trigonal BeZnTe₂ [P3m1] | PBEsol | elastic stiffness constant C13: 27.67 GPa | elastic stiffness constant C33: 122.1 GPa | elastic stiffness constant C44: 24.91 GPa | polycrystalline Poisson's ratio ν (Hill average): 0.270 | polycrystalline longitudinal sound velocity: 4.170 km/s | polycrystalline transverse sound velocity: 2.342 km/s
hexagonal LaPdSi [P-6m2] | HSE06 | elastic stiffness constant C13: 70.72 GPa | elastic stiffness constant C33: 108.7 GPa | elastic stiffness constant C44: 22.16 GPa | polycrystalline Poisson's ratio ν (Hill average): 0.379 | polycrystalline longitudinal sound velocity: 4.366 km/s | polycrystalline transverse sound velocity: 1.925 km/s
trigonal Zn₃Se₂Te [P3m1] | optPBE-vdW | elastic stiffness constant C13: 27.98 GPa | elastic stiffness constant C33: 93.43 GPa | elastic stiffness constant C44: 20.27 GPa | polycrystalline Poisson's ratio ν (Hill average): 0.294 | polycrystalline longitudinal sound velocity: 3.955 km/s | polycrystalline transverse sound velocity: 2.135 km/s
tetragonal TiNbWAl [P4mm] | HISS+SOC | elastic stiffness constant C13: 124.0 GPa | elastic stiffness constant C33: 274.8 GPa | elastic stiffness constant C44: 88.95 GPa | polycrystalline Poisson's ratio ν (Hill average): 0.299 | polycrystalline longitudinal sound velocity: 5.766 km/s | polycrystalline transverse sound velocity: 3.087 km/s
tetragonal ordered In₀.₂Al₀.₈P [I-4] | r²SCAN | elastic stiffness constant C13: 64.67 GPa | elastic stiffness constant C33: 130.2 GPa | elastic stiffness constant C44: 62.99 GPa | polycrystalline Poisson's ratio ν (Hill average): 0.264 | theoretical Vickers hardness (Hv, empirical model): 7.296 GPa | polycrystalline longitudinal sound velocity: 7.172 km/s
tetragonal Sr₂PtH₄ [I4/mmm] | optB88-vdW | elastic stiffness constant C13: 25.02 GPa | elastic stiffness constant C33: 89.22 GPa | elastic stiffness constant C44: 18.58 GPa | polycrystalline Poisson's ratio ν (Hill average): 0.268 | polycrystalline longitudinal sound velocity: 3.637 km/s | polycrystalline transverse sound velocity: 2.049 km/s
tetragonal SrIn₂Se₄ [I422] | PBEsol | elastic stiffness constant C13: 16.44 GPa | elastic stiffness constant C33: 87.34 GPa | elastic stiffness constant C44: 16.58 GPa | polycrystalline Poisson's ratio ν (Hill average): 0.260 | polycrystalline longitudinal sound velocity: 3.210 km/s | polycrystalline transverse sound velocity: 1.828 km/s
rhombohedral MgPO₃ [R-3] | PBEsol | elastic stiffness constant C13: 104.9 GPa | elastic stiffness constant C33: 311.2 GPa | elastic stiffness constant C44: 82.84 GPa | polycrystalline Poisson's ratio ν (Hill average): 0.293 | polycrystalline longitudinal sound velocity: 9.153 km/s | polycrystalline transverse sound velocity: 4.951 km/s
tetragonal AgCd₂GaSe₄ [I-42m] | PBEsol | elastic stiffness constant C13: 49.17 GPa | elastic stiffness constant C33: 67.27 GPa | elastic stiffness constant C44: 23.23 GPa | polycrystalline Poisson's ratio ν (Hill average): 0.363 | polycrystalline longitudinal sound velocity: 3.717 km/s | polycrystalline transverse sound velocity: 1.722 km/s
hexagonal RbIn₂TlSe₄ [P-6m2] | PBEsol | elastic stiffness constant C13: 27.36 GPa | elastic stiffness constant C33: 69.20 GPa | elastic stiffness constant C44: 20.33 GPa | polycrystalline Poisson's ratio ν (Hill average): 0.297 | polycrystalline longitudinal sound velocity: 3.295 km/s | polycrystalline transverse sound velocity: 1.772 km/s
rhombohedral CdB₂SiO₆ [R-3] | HSE06 | elastic stiffness constant C13: 95.97 GPa | elastic stiffness constant C33: 196.8 GPa | elastic stiffness constant C44: 47.63 GPa | polycrystalline Poisson's ratio ν (Hill average): 0.293 | polycrystalline longitudinal sound velocity: 7.798 km/s | polycrystalline transverse sound velocity: 4.221 km/s
trigonal CaAg₂Se₂ [P-3m1] | PBEsol | elastic stiffness constant C13: 42.60 GPa | elastic stiffness constant C33: 89.71 GPa | elastic stiffness constant C44: 25.71 GPa | polycrystalline Poisson's ratio ν (Hill average): 0.324 | polycrystalline longitudinal sound velocity: 3.882 km/s | polycrystalline transverse sound velocity: 1.980 km/s